Simulation summary

HSE06 predicts that LaPdMnGe2 (I-4m2) has a magnetic moment of 0.9 μB/atom.
HSEsol gives L10 PtMn (+2.25% (110) biaxial strain) a magnetic moment of 0.0 μB/atom.